DFT results

Q: What does PBE give for ZnSiO3 in C2/m?
A: The ⟨dNN⟩ (Si site, 6-fold coordination) is 1.838 Å.

Task: estimate the PBEsol result for trigonal GaB3As2Sb2 in P3m1, No. 156 (P = 8 GPa).
Answer: average volume per atom 16.7 A^3/atom

Q: What does PBE give for an isolated sheet of InTe (indium telluride) (biaxial strain ε∥ = +2%)?
A: The effective mass of electrons is 0.14 m_0.

Task: estimate the PBEsol result for Heusler FeCo2In (P = 6 GPa).
Answer: average Fermi velocity 5.831 10⁵ m/s and largest local magnetic moment (spin contribution) 2.770 μ_B